Simulation summary

At the HISS level, a regular Si-Si bond near the interface of SiO2 on Si(001) under 1.5% biaxial compression (1.6 Å into Si from interface 1, site bonded to 1 O and 3 Si) (remark: one site in one model; shallow levels aren't counted) shows a most stable charge state over the full Si bandgap of 0.00 e.
At the r²SCAN level, a Si dangling bond (backed by two Si and one O) with added F near the interface of HfO2/SiO2 on Si(001) (model 2) (0.6 Å from the bottom SiO2/Si(001) interface (interface 4), on the Si side) (remark: one site in one model; shallow levels aren't counted; a lower structure may be missing) shows a most stable charge state over the full Si bandgap of 0.00 e.